We ran DFT (PBE) on ordered Hf₀.₅Ti₀.₅S₂ (space group Pc) and found that its wavenumber of the lowest-lying optical phonon at the Brillouin zone centre (negative if imaginary) is 75.12 1/cm.
When B₂FeV (space group Amm2) is calculated with DFT (PBE), the wavenumber of the lowest-lying optical phonon at the Brillouin zone centre (negative if imaginary) is 256.9 1/cm.